Compound	Space group	System	Theory	Density of states within about 0.4 eV of the Fermi level [states/eV per atom]
monoclinic GeBiTe₃	P2₁/m, monoclinic	Si on the Bi site, 25% Si substitution	optB88-vdW	0.615